Q: What does r²SCAN give for AuZn [I41/amd]?
A: The Au 5d partial density of states at the Fermi level per eV per Au atom is 0.039 and the Zn 3d partial density of states at the Fermi level per eV per Zn atom is 0.004.

Q: What does r²SCAN+rVV10 give for CrTa2Te6 [C2/m]?
A: The Cr 3d partial density of states at the Fermi level per eV per Cr atom is 0.16, the Ta 5d partial density of states at the Fermi level per eV per Ta atom is 0.77, the Te 5s partial density of states at the Fermi level per eV per Te atom is 0.008 and the Te 5p partial density of states at the Fermi level per eV per Te atom is 0.21.

Q: What does r²SCAN give for ScZrGe [I4/mmm]?
A: The Sc 3d partial density of states at the Fermi level per eV per Sc atom is 1.25, the Zr 4d partial density of states at the Fermi level per eV per Zr atom is 1.10, the Ge 4s partial density of states at the Fermi level per eV per Ge atom is 0.008 and the Ge 4p partial density of states at the Fermi level per eV per Ge atom is 0.16.

Task: estimate the r²SCAN result for Ti3TaRh4 [Pmma].
Answer: Ti 3d partial density of states at the Fermi level per eV per Ti atom 1.13, Ta 5d partial density of states at the Fermi level per eV per Ta atom 0.87 and Rh 4d partial density of states at the Fermi level per eV per Rh atom 0.39

Task: estimate the r²SCAN result for AlZr3N2 [P63/mmc].
Answer: Al 3p partial density of states at the Fermi level per eV per Al atom 0.10, Zr 4d partial density of states at the Fermi level per eV per Zr atom 0.64 and N 2p partial density of states at the Fermi level per eV per N atom 0.089

Task: estimate the r²SCAN+U result for Sr3FeTiO7 [I4mm].
Answer: Sr 4d partial density of states at the Fermi level per eV per Sr atom 0.004, Fe 3d partial density of states at the Fermi level per eV per Fe atom 0.15, Ti 3d partial density of states at the Fermi level per eV per Ti atom 0.007 and O 2p partial density of states at the Fermi level per eV per O atom 0.071

Task: estimate the r²SCAN result for Mo5Re24 [I-43m].
Answer: Mo 4d partial density of states at the Fermi level per eV per Mo atom 1.13 and Re 5d partial density of states at the Fermi level per eV per Re atom 0.84

Task: estimate the r²SCAN+U result for PbAcCu2F8 [I-4].
Answer: Pb 6s partial density of states at the Fermi level per eV per Pb atom 0.022, Pb 6p partial density of states at the Fermi level per eV per Pb atom 0.030, Cu 3d partial density of states at the Fermi level per eV per Cu atom 4.33, Ac 6d partial density of states at the Fermi level per eV per Ac atom 0.036, Ac 5f partial density of states at the Fermi level per eV per Ac atom 0.021 and F 2p partial density of states at the Fermi level per eV per F atom 0.16

Task: estimate the r²SCAN result for YOsGeSi [P21/m].
Answer: Y 4d partial density of states at the Fermi level per eV per Y atom 0.43, Os 5d partial density of states at the Fermi level per eV per Os atom 0.35, Ge 4s partial density of states at the Fermi level per eV per Ge atom 0.027, Ge 4p partial density of states at the Fermi level per eV per Ge atom 0.18 and Si 3p partial density of states at the Fermi level per eV per Si atom 0.12

Task: estimate the r²SCAN result for Ca2AgSi3 [Fmmm].
Answer: Ca 3d partial density of states at the Fermi level per eV per Ca atom 0.15, Ag 4d partial density of states at the Fermi level per eV per Ag atom 0.012 and Si 3p partial density of states at the Fermi level per eV per Si atom 0.11

Task: estimate the r²SCAN+U+rVV10 result for Cs2KCr2Br7 [I4/mmm].
Answer: Cr 3d partial density of states at the Fermi level per eV per Cr atom 0.72 and Br 4p partial density of states at the Fermi level per eV per Br atom 0.071

Q: What does r²SCAN give for Gd2YNiPt2Sn3 [Amm2]?
A: The Gd 5d partial density of states at the Fermi level per eV per Gd atom is 0.33, the Gd 4f partial density of states at the Fermi level per eV per Gd atom is 0.017, the Y 4d partial density of states at the Fermi level per eV per Y atom is 0.31, the Ni 3d partial density of states at the Fermi level per eV per Ni atom is 0.30, the Pt 5d partial density of states at the Fermi level per eV per Pt atom is 0.13 and the Sn 5s partial density of states at the Fermi level per eV per Sn atom is 0.035.

Q: What does r²SCAN give for CuAlTiS4 [Imma]?
A: The Cu 3d partial density of states at the Fermi level per eV per Cu atom is 0.052, the Al 3p partial density of states at the Fermi level per eV per Al atom is 0.001, the Ti 3d partial density of states at the Fermi level per eV per Ti atom is 0.070 and the S 3p partial density of states at the Fermi level per eV per S atom is 0.028.

Task: estimate the r²SCAN+rVV10 result for Ba6As3O [Cmc21].
Answer: Ba 5d partial density of states at the Fermi level per eV per Ba atom 0.30, As 4s partial density of states at the Fermi level per eV per As atom 0.019, As 4p partial density of states at the Fermi level per eV per As atom 0.091 and O 2p partial density of states at the Fermi level per eV per O atom 0.024

Task: estimate the r²SCAN result for Li2La2Ge3 [Cmcm].
Answer: La 5d partial density of states at the Fermi level per eV per La atom 0.27, La 4f partial density of states at the Fermi level per eV per La atom 0.052, Ge 4s partial density of states at the Fermi level per eV per Ge atom 0.006 and Ge 4p partial density of states at the Fermi level per eV per Ge atom 0.13

Q: What does r²SCAN give for PrCoIn5 [P4/mmm]?
A: The Pr 5d partial density of states at the Fermi level per eV per Pr atom is 0.39, the Co 3d partial density of states at the Fermi level per eV per Co atom is 0.75, the In 5s partial density of states at the Fermi level per eV per In atom is 0.036 and the In 5p partial density of states at the Fermi level per eV per In atom is 0.18.

Task: estimate the r²SCAN result for Zr5C4N [R-3m].
Answer: Zr 4d partial density of states at the Fermi level per eV per Zr atom 0.18, C 2p partial density of states at the Fermi level per eV per C atom 0.14 and N 2p partial density of states at the Fermi level per eV per N atom 0.068

Task: estimate the r²SCAN result for La3AgGa3Ge2 [P-62m].
Answer: Ge 4p partial density of states at the Fermi level per eV per Ge atom 0.35

Task: estimate the r²SCAN result for Sc5Ru2 [C2/c].
Answer: Sc 3d partial density of states at the Fermi level per eV per Sc atom 0.83 and Ru 4d partial density of states at the Fermi level per eV per Ru atom 0.25

Q: What does r²SCAN give for MnRuIrGe [F-43m]?
A: The Mn 3d partial density of states at the Fermi level per eV per Mn atom is 0.35, the Ru 4d partial density of states at the Fermi level per eV per Ru atom is 0.52, the Ir 5d partial density of states at the Fermi level per eV per Ir atom is 0.29, the Ge 4s partial density of states at the Fermi level per eV per Ge atom is 0.012 and the Ge 4p partial density of states at the Fermi level per eV per Ge atom is 0.085.

Q: What does r²SCAN give for La2MoN3 [Immm]?
A: The La 5d partial density of states at the Fermi level per eV per La atom is 0.36, the La 4f partial density of states at the Fermi level per eV per La atom is 0.077, the Mo 4d partial density of states at the Fermi level per eV per Mo atom is 1.17 and the N 2p partial density of states at the Fermi level per eV per N atom is 0.18.

Task: estimate the r²SCAN result for Ti2W2C3 [C2/m].
Answer: Ti 3d partial density of states at the Fermi level per eV per Ti atom 0.32, W 5d partial density of states at the Fermi level per eV per W atom 0.61 and C 2p partial density of states at the Fermi level per eV per C atom 0.098

Q: What does r²SCAN give for PdCuZn [P21/m]?
A: The Pd 4d partial density of states at the Fermi level per eV per Pd atom is 0.24, the Cu 3d partial density of states at the Fermi level per eV per Cu atom is 0.10 and the Zn 3d partial density of states at the Fermi level per eV per Zn atom is 0.009.

Task: estimate the r²SCAN result for Sr4AlIrO8 [P21/c].
Answer: Sr 4d partial density of states at the Fermi level per eV per Sr atom 0.027, Al 3p partial density of states at the Fermi level per eV per Al atom 0.005, Ir 5d partial density of states at the Fermi level per eV per Ir atom 1.33 and O 2p partial density of states at the Fermi level per eV per O atom 0.14

Task: estimate the r²SCAN result for YCo2B2 [I4/mmm].
Answer: Y 4d partial density of states at the Fermi level per eV per Y atom 0.34, Co 3d partial density of states at the Fermi level per eV per Co atom 0.36 and B 2p partial density of states at the Fermi level per eV per B atom 0.15

Q: What does r²SCAN give for Fe2B7 [Pbam]?
A: The Fe 3d partial density of states at the Fermi level per eV per Fe atom is 0.52 and the B 2p partial density of states at the Fermi level per eV per B atom is 0.065.

Q: What does r²SCAN give for Mn3Pd12Sb [P4/mmm]?
A: The Mn 3d partial density of states at the Fermi level per eV per Mn atom is 0.17, the Pd 4d partial density of states at the Fermi level per eV per Pd atom is 0.61, the Sb 5s partial density of states at the Fermi level per eV per Sb atom is 0.050 and the Sb 5p partial density of states at the Fermi level per eV per Sb atom is 0.24.

Task: estimate the r²SCAN result for ScRuPtAl [F-43m].
Answer: Sc 3d partial density of states at the Fermi level per eV per Sc atom 0.082, Ru 4d partial density of states at the Fermi level per eV per Ru atom 0.13, Pt 5d partial density of states at the Fermi level per eV per Pt atom 0.049 and Al 3p partial density of states at the Fermi level per eV per Al atom 0.036

Task: estimate the r²SCAN result for In7Ga2Bi2 [C2/m].
Answer: In 5s partial density of states at the Fermi level per eV per In atom 0.11, In 5p partial density of states at the Fermi level per eV per In atom 0.27, Ga 4s partial density of states at the Fermi level per eV per Ga atom 0.13, Ga 4p partial density of states at the Fermi level per eV per Ga atom 0.26, Bi 6s partial density of states at the Fermi level per eV per Bi atom 0.036 and Bi 6p partial density of states at the Fermi level per eV per Bi atom 0.48

Task: estimate the r²SCAN result for Gd5Sn3O [I4/mcm].
Answer: Gd 5d partial density of states at the Fermi level per eV per Gd atom 0.50, Gd 4f partial density of states at the Fermi level per eV per Gd atom 0.002, Sn 5s partial density of states at the Fermi level per eV per Sn atom 0.007, Sn 5p partial density of states at the Fermi level per eV per Sn atom 0.077 and O 2p partial density of states at the Fermi level per eV per O atom 0.026

Q: What does r²SCAN give for ZrAu [P4/mmm]?
A: The Zr 4d partial density of states at the Fermi level per eV per Zr atom is 1.21 and the Au 5d partial density of states at the Fermi level per eV per Au atom is 0.14.

Q: What does r²SCAN give for Sr2MgPt3Sb4 [P-4m2]?
A: The Sr 4d partial density of states at the Fermi level per eV per Sr atom is 0.16, the Pt 5d partial density of states at the Fermi level per eV per Pt atom is 0.24, the Sb 5s partial density of states at the Fermi level per eV per Sb atom is 0.029 and the Sb 5p partial density of states at the Fermi level per eV per Sb atom is 0.29.